DFT results

| formula | space group | system | method | remark | result |
|---|---|---|---|---|---|
| Ti4PdPt3Ge4 | P-43m | - | BEEF-vdW | - | V/N 18.0 Å³/atom |
| InGa2Al2Sb5 | I-4m2 | - | PBEsol+D3(BJ) | - | ΔH<sub>f</sub> -0.01 eV/atom |
| Ba2MgCdZn2Se6 | C2/m | -1.6% biaxial strain in the (010) plane | DFT-r2SCAN | - | a 13.82 Å; lattice parameter b 4.195 Å; lattice parameter c 10.52 Å; crystal density 5.531 g/cm^3; mean NN distance 2.645 Å; shortest Zn–X distance (X in the first shell) 2.422 Å |
| In<sub>2</sub>CuSnAu<sub>2</sub> | #115 | - | DFT-HSE06 | - | ΔH<sub>f</sub> -0.09 eV/atom |
| Ti2AsS2 | C2/m | - | HSE06+D3(BJ) | - | density of electronic states g(E) within roughly 0.4 eV on either side of the Fermi level 0.442 states/eV per atom; highest Gamma-point phonon wavenumber of the calculated cell 403.7 cm⁻¹ |
| bismuth selenochloride | #36 | - | rVV10 | - | V/N 30.2 Å³/atom |
| Bi4SOSe2Cl4 | Cm | +4.5% uniaxial deformation along [001], cell otherwise fixed | r2SCAN+D3(BJ) | - | mean NN distance 2.595 Å; shortest Bi–X distance (X in the first shell) 2.172 Å; d<sub>max</sub> from Bi to its first coordination shell 3.226 Å |
| TlPtTiLi | #216 | - | PET-OMat-S (machine-learned potential) | without LO-TO splitting | maximum zone-center phonon frequency (no LO-TO splitting) 355 cm⁻¹ |